Calculated properties

[Fe(CN)(H2O)5]2+ in water, octahedral, sextet, ligand bound by 1 C; ligand, in any protonation state: cyanide by B3LYP-D4/C-PCM with no outer waters → r(Fe–C_lig) 2.087 Å, shortest Fe–OH2 bond length 2.049 Å, greatest iron–oxygen bond length to an aqua ligand 2.086 Å